First-principles data

Within rev-vdW-DF2, N(CH3)2 adsorbed on the Mo (110) facet is found to have a shortest interfacial N–Mo bond, adsorbate N to surface Mo of 2.20 angstrom, a d_max(C-H) within the adsorbate of 1.11 angstrom and a C–N bond length in the adsorbate of 1.48 angstrom.
NH2N* on the Mo/N-terminated β-Mo2N(001) surface was studied in rev-vdW-DF2, where its shortest interfacial N–Mo bond, adsorbate N to surface Mo equals 2.12 angstrom, its N–N bond distance in the adsorbate equals 1.46 angstrom and its N–H bond length in the adsorbate equals 1.02 angstrom.